First-principles data

crystal  space group  case  functional  remark  result
V2Ti2CN3  Cmmm, orthorhombic  -  DFT-PBEsol  -  ρ(300 K) 33 μΩ cm
PtNiCo4Fe2B4  Amm2, orthorhombic  -  DFT-HSE06  -  formation enthalpy -0.2 eV/atom
BiNaSSe  R3m, rhombohedral  -  PET-MAD-S 1.6 (machine-learned potential)  -  C44 24.91 GPa; Poisson's ratio (Voigt–Reuss–Hill average) 0.241; longitudinal wave velocity of the polycrystalline aggregate 3.584 km s⁻¹; transverse acoustic velocity vT in polycrystalline form 2.092 km s⁻¹; Debye characteristic temperature from elastic data 234.8 K
YbRu2Si2  I4/mmm  -  DFT (LDA)  -  electronic density of states near the Fermi level (within about 0.4 eV) 2.743 states/eV per atom
Na3SbSe4  I-42m, tetragonal  -  DSH  -  calculated direct band gap 3.707 eV
Cs2CaMnBr6  P-3m1  -  DFT-r2SCAN  doubtful  direction-averaged hole mass mh (harmonic mean) 2.214 m_0
ZrCu3  P63/mmc  -  r²SCAN+SOC  -  formation enthalpy -0.1 eV/atom
Eu3InO  Pm-3m  -  v2-sregTM  -  electronic density of states near the Fermi level (within about 0.2 eV) 2.929 states/eV per atom; spin polarization near EF 68.15 %; maximum atom-resolved spin moment 6.514 μB
GaB3N2Sb2  Imm2  -  r²SCAN+D4  doubtful: it includes the strain energy of another functional's geometry  formation enthalpy 0.4 eV/atom
InTiGa2  P4/mmm  -  DFT-r2SCAN  -  calculated E_gap 0.0 eV
CsRbSe  F-43m  -  DFT-PBEsol  -  Poisson's ratio (Voigt–Reuss–Hill average) 0.325; longitudinal wave velocity of the polycrystalline aggregate 2.461 km s⁻¹; transverse acoustic velocity vT in polycrystalline form 1.253 km s⁻¹; Debye characteristic temperature from elastic data 117.5 K
CuSr  R-3m, rhombohedral  uniaxially strained by -3% along [0001]  DFT-r2SCAN  -  atomic volume 30 Å³/atom